α-Al2O3 [R-3c], O(i) defect, μ_tot(q = +2) = 2 μB, μ_tot(q = +1) = 1 μB
functional: HSE06
remark: the same atoms are lower as another defect; the spin is unsure
mass-weighted lattice relaxation ΔQ between the +2 and +1 charge states: 1.83 amu^½ Å
maximum displacement of any atom between the q = +2 and q = +1 geometries: 0.22 angstrom

SiClI adsorbed on Si-terminated hexagonal MoSi2(10-11)
functional: rev-vdW-DF2
remark: the surface itself rearranges
nearest-neighbor distance from adsorbate Si to surface Si: 2.38 angstrom
shortest interfacial Si–Mo bond, adsorbate Si to surface Mo: 2.49 angstrom
shortest interfacial I–Si bond, adsorbate I to surface Si: 2.80 angstrom
intramolecular Cl–Si bond length of the adsorbed species: 2.09 angstrom
intramolecular Si–I bond length of the adsorbed species: 2.70 angstrom